formula  space group  functional  electron effective mass along the b axis [m_0]  electron effective mass at 9° from the normal to the bc plane [m_0]
C20H10O2  C2/c  r²SCAN+rVV10  5.0  13